[TASK] near-interface O vacancy with added NH, for a-Al₂O₃ on a-SiO₂, d_int = 1.2 Å (in a-Al₂O₃, from interface #1) (remark: one site in one model; the glass itself may hold the carrier; the passivant doesn't stay bonded at the defect; the same calculation in HSE06 missed its lab check): thermodynamic transition level ε(+2/0) relative to the valence band maximum of amorphous Al₂O₃ = 0.38 eV